Simulation summary

1. manganese(II) metasilicate (R-3, No. 148), +0.8% biaxial strain in the (0001) plane: r²SCAN (remark: without LO-TO splitting) top zone-centre optical mode 784 cm⁻¹
2. ScTiFe4 intermetallic (F-43m, No. 216): SevenNet-0 (machine-learned potential) lowest optical phonon frequency at Γ (imaginary shown as negative) 132.5 cm⁻¹
3. ordered PrAgZn0.5Hg0.5Ga2 (C222, No. 21): PET-OMat-S (machine-learned potential) V/N 21.1 Å³/atom
4. gamma′-Fe4N (Pm-3m): MACE-MPA-0 (machine-learned potential) highest Γ-point phonon frequency of the simulation cell 580.3 cm⁻¹
5. CaAlNbIr2 intermetallic (I-4m2, No. 119): HSE (remark: doubtful: it includes the strain energy of another functional's geometry) formation enthalpy -0.70 eV/atom
6. SrGeNb2O8 (C2/m, No. 12), -3% biaxial strain in the (001) plane, other dimensions held: HSE calculated direct gap Eg,dir 5.873 eV, ΔE vs. the undeformed cell 14.54 meV per atom, ⟨σ∥⟩ (tension positive) -5.202 GPa
7. InGaAlP3 (Cc): GGA-PBEsol S-wave velocity of the polycrystalline material 3.320 km s⁻¹, θD from elastic constants 393.7 K, directionally averaged hole effective mass (harmonic mean) 0.242 m₀
8. Sr2Mg2PdPtSi4 (C222, No. 21): LDA V/N 18.8 Å³/atom